## Si(100)-(2×1), with one H on each dimer atom, etch step (*Ge)2(*SiH)SiH + HCl(g) → (*Ge)2SiHCl + *SiH2 (HCl breaking the Si-Si dimer bond; Ge in place of two of the site's Si neighbours), 1.18 nm² cell
HSE06-D3(BJ)//r2SCAN+rVV10 results
remark: not checked against measurements
adsorption energy before reaction (negative if bound): -0.18 eV
reaction energy (from the separated reactants to the product): -0.96 eV

## α-cristobalite SiO2(101) with 4.9 single silanols per nm², reaction Sn-O-H* + Hf(NMe2)4 → Sn-O-Hf(NMe2)3* + HNMe2 (next cycle's ligand exchange; following O-H* + SnCl4 → O-SnCl3* + HCl and then O-SnCl3* + H2O → O-SnCl2(OH)* + HCl and then O-SnCl2(OH)* + H2O → O-SnCl(OH)2* + HCl and then O-SnCl(OH)2* + H2O → O-Sn(OH)3* + HCl; the grafted Sn is bonded to one O and one OH of the surface), 1.63 nm² cell
HSE06-D3(BJ)//r2SCAN+rVV10 results
remark: not checked against measurements
adsorption energy before reaction (negative if bound): -2.40 eV